Computed values

alpha-quartz GeO2 [P3_121, No. 152], oxygen-site sulfur, charge +1, spin 1/2, about C1 symmetry, nucleus: O with 2 Ge at 1.72 to 1.77 Å, 3.09 Å from the atom with the most spin
functional: PBEsol on HSE06 geometries
remark: a lower, rearranged state exists
a_iso(¹⁷O): 0.68 MHz
electron–nuclear dipolar coupling constant T for ¹⁷O (A∥ = A_iso + 2T): -3.28 MHz
oxygen-17 quadrupole coupling constant (QCC): -7.69 MHz
integrated spin magnetization in the atom's Voronoi volume: 0.018 electrons

β-Si3N4(0001) surface terminated with 6.0 NH2 and 6.0 NH per nm², band of the C-C stretch of CH2 bonded to C and Si (mixed with the rock of CH3 bonded to C; the higher in wavenumber of 2 such; one mode per cell) at the reacting site after the step N-H* + Si(nPr)(OMe)3 → N-Si(nPr)(OMe)2* + MeOH, 1.5 nm² cell
functional: PBEsol
remark: the product may have lower forms
bond length averaged over the stretching bonds: 1.528 Å

F diffusion along the coincidence interface of Rh(111) with Al-terminated α-Al2O3(0001), matched at 3:1 surface cells, rotated by 30°, Al2O3 strained by -2.2% and -2.2%
functional: r2SCAN
remark: this method missed its lab check; an idealized interface; some host atoms leave their sites in the lowest form; the cell's two interfaces act on each other across the thin layer
E_m of interstitial F along [-101]: 0.64 eV
E_m of interstitial F along [1-21]: 0.64 eV

TiSi2O6 in non-crystalline form, one N2 molecule, at one cell's bottleneck, in a ring of 1 Ti, 7 Si and 8 O atoms, centred 1.7 Å from the nearest atom of the undisturbed glass, closest contact N to O 2.64 Å, at the transition state
functional: r²SCAN+rVV10
remark: a learned potential made the glass
ω_harm of the guest (highest mode, fixed host): 2490 1/cm
2nd highest harmonic frequency of the guest (host atoms fixed): 280 1/cm
rigid-host harmonic frequency ω of guest mode 3 (in descending order of frequency): 230 1/cm
4th highest harmonic frequency of the guest (host atoms fixed): 220 1/cm
5th highest harmonic frequency of the guest (host atoms fixed): 180 1/cm

antipolar Pbca phase of HfO2 with Tb substituted on 6.25% of the cation sites and 1.56% of the O sites vacant for charge compensation, stress-free, one quasi-random Hf30Tb2O63 cell
functional: r2SCAN
remark: not checked against measurements
E − E_Pca2_1: -12.7 meV per formula unit

amorphous In-Ga-Zn-O (In:Ga:Zn = 3:1:1), O atom (neighbours Ga at 1.90 Å (which has 5 O), Ga at 1.90 Å (4 O), In at 2.09 Å (4 O); 4.33 Å from the defect) at an O vacancy holding one H (charge 0; as H on metal; the missing O was bonded to 1 In and 3 Zn; nearest metals Zn at 2.0 Å, Zn at 2.0 Å, In at 2.2 Å, Zn at 2.8 Å and In at 3.0 Å)
functional: r2SCAN
remark: a learned potential made the glass; it may ionize in a larger cell; this form is never the stable one in HSE06
s contribution to the local spin moment in the PAW sphere: 0.008 electrons
p-orbital spin population in the atom's PAW sphere: 0.037 electrons

HCOOH* dissociation to COOH* and H* on the Ru(10-15) surface at a Cp precoverage of 1.8 nm⁻², 1.69 nm² cell
functional: r²SCAN+rVV10//rev-vdW-DF2
remark: not checked against measurements
reaction energy E_rxn, non-interacting separate adsorbates: -0.88 eV

cyclo[C(CHCH3)CHCHCHCH] adsorbed on Al-terminated NiAl(100)
functional: detailed balance with unit sticking on r²SCAN+rVV10//rev-vdW-DF2
remark: the same calculation in rev-vdW-DF2 missed its lab check on binding energies
log10(k_d/s⁻¹) for desorption at 200 °C: -20.0
log10(k_d/s⁻¹) for desorption at 300 °C: -13.2
log10(k_d/s⁻¹) for desorption at 400 °C: -8.5

reaction MoO(acac)2(OH)* → MoO2(acac)2* + H* on Mo(321), acac: acetylacetonate
functional: harmonic transition-state theory on r²SCAN+rVV10//rev-vdW-DF2
remark: the same calculation in rev-vdW-DF2 missed its lab check on barriers; a lower minimum than the products' lies just after the saddle
log10 k_b (s⁻¹ per site, unit coverages) at 300 °C: 2.8

O at the coincidence interface of Mo(110) with two sheets of graphene, one solute atom per 1.12 nm², matched at 16:22 surface cells, rotated by 6.2°, graphene strained by -0.1% and -2.6%
functional: RPBE+D4
remark: the same calculation in r2SCAN missed its lab check; an idealized interface, with no sites tried inside the graphene; its dispersion energy is unsure; its electronic state is unsure
change in Griffith work of interfacial separation per solute atom (Rice-Wang, negative if embrittling), solute on the molybdenum fracture surface: -0.80 eV

GaN(10-10) surface with every topmost Ga capped by one NH2 and every topmost N by one H, O atom (in C2H3O2, which has no bond to the surface; bonded to C; accepting 2 H bonds from N; one of 2 alike) of reacted acetic acid (split into C2H3O2 (with no bond to the surface) and H (on N)), coverage 1.01 per nm²
functional: HSE06 ΔSCF on r²SCAN+rVV10 geometries
remark: not checked against measurements; other products may be lower
O 1s core-electron binding energy shift (ΔCEBE) relative to O bound to C in an isolated AcOH molecule: -3.29 eV

elementary step IrF4* + * → IrF3* + F* on Ir(100)
functional: r²SCAN+rVV10//rev-vdW-DF2
remark: this method puts whole depositions too far uphill
reaction energy E_rxn, non-interacting separate adsorbates: -0.73 eV

noncrystalline SiO2 surface with 4.1 OH per 100 Å², etch step (*O)SiCl3 + HCl(g) → *OH + SiCl4(g) (HCl breaking the last Si-O back bond; once the site has reacted with 2 HCl), at the Si that starts bonded to O at 1.61, Cl at 2.01, Cl at 2.03 and Cl at 2.04 Å, whose 1.61 Å bond breaks, 1.45 nm² cell
functional: RPBE//r²SCAN+rVV10
remark: not checked against measurements; one patch of a glass that a learned potential made; one site of one small amorphous model; the surface is metastable, as it has a lower form
E_ads = E(surface + reactant) − E(surface) − E(reactant): 0.15 eV
energy of reaction for infinitely separated reactants and products: -0.12 eV

sinoite (Si2N2O), defect pair of oxygen-site fluorine and silicon-site boron, charge -1, spin 1/2, about C1 symmetry, nucleus: F with 1 Si at 1.69 Å, part of the defect, 1.69 Å from the atom with the most spin
functional: HSE06
remark: this charge is never the stable one; in a test radical the isotropic part was over 25% off the all-electron value
isotropic ¹⁹F hyperfine coupling constant: 610 MHz
¹⁹F dipolar hyperfine coupling T (A∥ = A_iso + 2T): 175 MHz

exchange reaction RhH(CO)4(g) + Zn(C2H5)2(g) → Rh(C2H5)(CO)4(g) + ZnH(C2H5)(g)
functional: PW6B95-D3(BJ)//ωB97X-D3(BJ)
remark: not checked against measurements
reaction enthalpy ΔH_r (298 K): 41.4 kJ mol⁻¹

an O vacancy with added H near the interface of Al2O3 on As-terminated In0.5Ga0.5As(001), 5.2 Å into the amorphous Al2O3 from interface 1, the upper As-terminated (001) face of In0.5Ga0.5As against Al2O3
functional: TASK
remark: one site in one model; one charge is only metastable; the passivant doesn't stay bonded at the defect; includes a wider rearrangement of the stack; the same calculation in HSE06 missed its lab check
ε(+3/+1) − E_VBM, In0.5Ga0.5As: -0.56 eV

wurtzite AlN [P6_3mc, No. 186], aluminum-site technetium, charge -1, spin 5/2, about C3v symmetry, nucleus: Al with 4 N at 1.84 to 1.90 Å, 3.15 Å from the atom with the most spin, mean of 3 alike
functional: HSE06
²⁷Al C_Q: -2.66 MHz
η_EFG: 0.63
integrated spin magnetization in the atom's Voronoi volume: 0.014 electrons
atomic s spin population ρ_s (PAW sphere): 0.002 electrons
p-orbital spin population in the atom's PAW sphere: 0.002 electrons
atomic d spin population ρ_d (PAW sphere): 0.004 electrons

fluorinated rutile SnO2(110), with 4.7 terminal F and 4.7 bridging F per nm², Mo atom (in Cl2MoO2; bonded to 2 O and 2 Cl, and to 2 F of the surface) of reacted MoO2Cl2 (turned into Cl2FMoO2 (with F from the slab, on F and Sn)), coverage 0.78 per nm²
functional: r²SCAN on r²SCAN+rVV10 geometries
remark: other products may be lower
Q_Bader of Mo (ground state): 2.65 e
Bader charge on core-ionised Mo, counting the hole's positive charge: 2.34 e
ΔN_Bader of the adsorbate (core-hole state minus ground state, overestimates charge transfer): 0.30

amorphous In-Zn-O with In:Zn = 1:3, O atom (bonded to 3 In and 1 Zn; to 2 In and 2 Zn without the defect; 3.14 Å from the defect) at an O vacancy (charge 0; the missing O was bonded to 3 In and 1 Zn; nearest metals In at 1.8 Å, In at 2.0 Å, Zn at 2.5 Å, In at 2.7 Å and In at 3.5 Å)
functional: r2SCAN
remark: such values missed their lab check; a learned potential made the glass; it may ionize in a larger cell
¹⁷O NMR quadrupolar coupling parameter C_Q: 2.32 MHz
quadrupolar asymmetry: 0.86

monoclinic ZrO2(010) between TiN(001) electrodes with 5.5 more O per nm², Ti atom (bonded to 4 O at 1.75 to 2.09 Å and 2 N at 2.13 to 2.27 Å; bonded to the added O; 1.2 Å outside the electrode's outer plane) at interstitial O (2.5 Å into the monoclinic ZrO2(010) from the electrode's outer plane) in a stack
functional: LAK ΔSCF on r²SCAN geometries
remark: atoms' shifts narrowly missed their lab check; one small model of the interface; includes a wider rearrangement of the stack; atoms move off their sites
Ti 2p binding energy shift with respect to the same atom without the defect: 0.38 eV

diamond-cubic Ge, defect pair of a substitutional phosphorus dopant and a substitutional carbon dopant, net spin 1 μB at charge 0 and 0 μB at charge -1
functional: DD-r²SCAN
remark: the pair isn't bound at some charges; such values missed their lab check
relaxation energy in charge state 0, from the equilibrium geometry of charge state -1: 0.13 eV
Huang–Rhys factor on the q = 0 potential energy surface, starting from the q = -1 structure: 5.6
effective phonon energy ħΩ in charge state 0, along the 0/-1 configuration coordinate: 23 meV
relaxation energy in charge state -1, from the equilibrium geometry of charge state 0: 0.12 eV
Huang–Rhys factor on the q = -1 potential energy surface, starting from the q = 0 structure: 5.2
effective phonon energy ħΩ in charge state -1, along the 0/-1 configuration coordinate: 23 meV

aqueous Si–N cleavage in a silicon nitride cluster model (ring SiF2NH(SiH2NH), site SiF2-NH, etching species HF2⁻), 3 further explicit waters, etchant at 1 mol/L, associative path
functional: r²SCAN-D4/SMD//B3LYP-D4
remark: this method missed its lab check; in ωB97M-V/SMD it lies below a neighboring minimum, so is no barrier from that side
ΔG of TS1 for Si-F bond formation at 25 °C with respect to the separate reactants: 22.6 kJ mol⁻¹

reaction Rh(EtCp)(chd)(g) + 7 NH3(g) → Rh(s) + C6H6(g) + 7 HCN(g) + 25/2 H2(g), chd: 1,3-cyclohexadiene
functional: CCSD(T) with measured sublimation enthalpies
reaction enthalpy at 298 K: 11.92 eV

pristine W(110) after an uptake of 7.1 F atoms nm⁻², recoil ejection of W from the surface, kick along the outward normal to the W atom, which has 10 W-W and 2 W-F bonds to the surface and lies 1.55 Å below the highest atom, 0.85 nm² cell at 0 K
functional: r2SCAN
mean length of the W-W bonds anchoring it to the surface, before the kick: 2.93 Å
mean length of its W–F bonds with the surface prior to the kick: 2.25 Å
q_Bader of the kicked W (before the kick): 0.35 e
avg. Bader charge (bonded F neighbors, pre-kick): -0.69 e
avg. Bader charge (bonded W neighbors, pre-kick): 0.19 e